thermal MoF₅/SiH₄ ALD of MoSi₂ on tetragonal MoSi₂(110) with Mo/Si termination, doses: 10 Pa for 2 s then 100 Pa for 10 s, with 5 s purges / a mean-field microkinetic model on r2SCAN+rVV10//rev-vdW-DF2 (worse than guessing on published processes) (remark: this model missed its lab check; growth from the precursor alone may be false; some by-products' volatility is assumed; self-limited growth; the amount may depend on the film's assumed reach; the outcome rests on a by-product's vapour pressure, which is very unsure) / net Mo growth per cycle (300 °C) 5.0 atoms/nm² / net Si growth per cycle (300 °C) 10 atoms/nm²
Mo((CH₃)₃CN)2Cl₂/N₂H₄ thermal ALD process for Mo on Mo(110), doses: 10 Pa for 2 s then 100 Pa for 10 s, with 5 s purges / a mean-field microkinetic model on rev-vdW-DF2 (worse than guessing on published processes) (remark: this model missed its lab check; the model has no sink for the precursor's carbon, so any that stays limits growth; saturation is unsure, as dense layers rebuild the surface; no growth of Mo, with solid MoC favoured; that may be false, as this functional puts deposition too far uphill) / net Mo growth per cycle (300 °C) 0.00 atoms/nm²